First-principles data

The (11-20) surface of InGa4NAs4 (R3m) (5.9 Å film) was studied in r2SCAN meta-GGA, where its surface energy equals 0.7 J/m².

The (010) surface plane of orthorhombic Cd5S3SeTe (Imm2) (6.4 Å film) was studied in r2SCAN+D3(BJ)-ATM, where its calculated band gap equals 1.4 eV.

Within DFT (PBEsol), the (100) surface plane of triclinic LiCl2 (P-1) (7.0 Å film) is found to have an electron affinity of 4.3 eV.

Within r2SCAN meta-GGA, the (11-20) surface plane of trigonal RbFeO6I (P312) (5.0 Å film) is found to have a calculated band gap of 1.4 eV.

Within r2SCAN meta-GGA, the point defect Sn_Mg in tetragonal SrMgIn2Al (I-4m2) (1 in 5) is found to have a lattice constant a of 4.654 Å, a lattice constant c of 12.27 Å, a mean distance from the doped site to its 4 nearest neighbours of 2.916 Å and a change in volume per atom of 1.168 %.

The point defect Pb_i^× in orthorhombic Pb6Sn2Se3Te5 (Amm2) (32-atom cell, from the pure elements) was studied in HSE06 hybrid DFT (remark: doubtful: it includes the strain energy of another functional's geometry), where its defect formation energy equals 2.4 eV.

Within DFT (PBEsol), a (10-10) film of Pd2Te3 (about 11 Å thick) is found to have a lattice constant a of 4.090 Å, a lattice constant b of 15.68 Å, a mean distance to the nearest neighbour of 2.668 Å and a height between the outermost atoms of 9.373 Å.

The (100) surface plane of tetragonal ordered Mg0.25Zn0.75O (I4/mmm) (8.5 Å film) was studied in r2SCAN+D4, where its surface energy equals 1.1 J/m².

The point defect Pt_Pd (9-fold site) in hexagonal CaPd4Al6 (P-6m2) (1 in 12) was studied in r2SCAN meta-GGA, where its substitution energy equals -0.9 eV.

Within r2SCAN+SOC, the point defect V_Cu^× (5-fold site) in tetragonal MgLa2Cu3Zn4 (P-4m2) (30-atom cell, from the pure elements) (remark: doubtful: it includes the strain energy of another functional's geometry) is found to have a defect formation energy of 0.6 eV.

orthorhombic AuAl (Pnma) was studied in rVV10, where its volume equals 18 Å³ per atom.

Within SOGGA, tetragonal Mg2AgGaSe4 (I-42m) is found to have a mean electron mass of 0.13 electron masses.

The point defect Ni_Zn in hexagonal Cu3Zn (P63/mmc) (1 in 6) was studied in PET-OMat-S (machine-learned potential), where its substitution energy equals 0.4 eV.

orthorhombic ordered GaP0.2Sb0.8 (Imm2) was studied in PET-OMat-S+D3(BJ) (machine-learned potential), where its energy of formation equals -0.1 eV per atom.

Within HSE12s, the point defect V_Hf^× (site 3 of 3) in trigonal Hf10Ge7 (P-31m) (34-atom cell) is found to have a density of states within about 0.4 eV of the Fermi level of 0.458 states/eV per atom.

The point defect V_Ca^× in orthorhombic CaLa2Zn (Immm) (36-atom cell, from the pure elements) was studied in DFT (PBEsol), where its defect formation energy equals 1.6 eV.

Within DFT (PBEsol), the point defect In_Al in orthorhombic La5Pd2Al (Fmmm) (1 in 4) is found to have a density of states within about 0.4 eV of the Fermi level of 1.188 states/eV per atom.

Within PBEsol+DMFT, the (101) surface plane of tetragonal Fe2CoB2 (P4/mbm) (3.8 Å film) is found to have a largest lasting moment of a d shell in the paramagnet of 2.024 μB and a largest instantaneous moment of a d shell of 2.444 μB.

Si substituting for Mg in rock-salt MgSe (Fm-3m) (1 in 27) was studied in DFT (PBEsol), where its substitution energy equals 2.7 eV.

orthorhombic Y3GeC (Cmcm) was studied in r2SCAN meta-GGA, where its density of states within about 0.4 eV of the Fermi level equals 0.668 states/eV per atom.

Within r2SCAN meta-GGA, the (100) surface plane of tetragonal CdSn4Se5 (I4/m) (9.3 Å film) is found to have a surface energy of 0.2 J/m².

Within PBEsol+DMFT, NiWO4 (P2/c) (remark: not the ground state) is found to have a largest lasting moment of a d shell in the paramagnet of 1.837 μB and a largest instantaneous moment of a d shell of 1.886 μB.

The point defect Cl_As in B8 AlAs (1 in 18) was studied in SevenNet-0 (machine-learned potential), where its substitution energy equals -0.5 eV.

A 2D sheet of WV3Se8 was studied in HSE06 hybrid DFT, where its density of states within about 0.4 eV of the Fermi level equals 0.126 states/eV per atom, its spin polarisation near the Fermi level equals -9.52 % and its largest spin moment on one atom equals 1.355 μB.

A thin film exposing the (001) face of SrPd4Bi2 (about 11 Å thick (on the ordered crystal's own axes)) was studied in HSE06 hybrid DFT, where its calculated band gap equals 0.0 eV.

A neutral As-on-Al antisite (next to 2 As and 2 Sb) in InAl3As2Sb2 (P-4m2) (32-atom cell, from the pure elements) was studied in r2SCAN+SOC (remark: doubtful: it includes the strain energy of another functional's geometry), where its defect formation energy equals 2.0 eV.

The (10-10) surface plane of hexagonal TaWGe (P-62m) (18.3 Å film) was studied in HSE06 hybrid DFT, where its work function equals 4.6 eV.

Hg substituting for Al in Au5Ag5Al2 (C2/m) (1 in 6) was studied in r2SCAN meta-GGA, where its lattice constant a equals 14.22 Å, its lattice constant b equals 4.715 Å, its lattice constant c equals 7.758 Å, its mean distance from the doped site to its 10 nearest neighbours equals 2.932 Å and its change in volume per atom equals 1.251 %.

The (110) surface plane of tetragonal TaPt (P4/nmm) (9.4 Å film) was studied in r2SCAN+D3(BJ), where its density of states within about 0.2 eV of the Fermi level equals 0.739 states/eV per atom.

The point defect H_i^× in tetragonal CaScPt2Al (I-4m2) (25-atom cell, from the pure elements) was studied in r2SCAN+rVV10 (remark: doubtful: it includes the strain energy of another functional's geometry), where its defect formation energy equals -0.1 eV.

Within HSE06 hybrid DFT, tetragonal LiAgAlGaS4 (I-4) is found to have an energy of formation of -1.0 eV per atom.

Ca substituting for Y in Y2IrAl3 (P63/mmc) (1 in 12) was studied in r2SCAN meta-GGA, where its lattice constant a equals 5.519 Å, its lattice constant c equals 8.680 Å, its mean distance from the doped site to its 16 nearest neighbours equals 3.245 Å and its change in volume per atom equals 0.086 %.